Calculated properties

Compound & Symmetry & Case & Functional & Remark & Result \\
\hline
NiAs-type VP & - & (10$\bar{1}$0) surface plane, slab thickness = 13.6 Å & PBE & - & WF 4.8 eV \\
In4TeSeS2 & Pm & - & PET-OMat-S (machine-learned potential) & doubtful: it includes the strain energy of another functional's geometry & ΔE$_{f}$ -0.5 eV atom⁻¹ \\
trigonal TaSiC$_{2}$ & P3m1, no. 156 & carbon-site arsenic (As$_{C}$) (site 1 of 6), 1 out of 24 & PBE & - & ΔE$_{sub}$ 1.5 eV \\
hexagonal BaGe$_{3}$ & P6$_{3}$/mmc, no. 194 & - & PET-OMAD-S (machine-learned potential) & - & ΔE$_{f}$ -0.4 eV atom⁻¹ \\
TaGe2Sb & R3m & (11-20) surface, 3.7 Å film & PBEsol & - & mean nearest-neighbour (NN) spacing 2.509 Å; slab thickness between the outermost nuclei 2.866 Å; min. internuclear distance 2.458 Å \\
Al3BAs4 & R3m & neutral Al vacancy (site 3 of 3), 32-atom cell, from the pure elements & RPBE & doubtful: it includes the strain energy of another functional's geometry & E$_{f}$ 2.6 eV \\
orthorhombic Ta$_{2}$O$_{5}$ & Pmmn, no. 59 & (010) surface plane, slab thickness = 6.6 Å & LDA & - & ionization potential 5.8 eV \\
Fe2CoNi & Cmcm & (001) surface, 4.0 Å film & r2SCAN & - & near-Fermi-level density of states (DOS, window half-width ≈ 0.2 eV) 0.465 states/eV per atom; spin polarization near E$_{F}$ -26.78 %; largest atomic spin magnetic moment 3.090 μB \\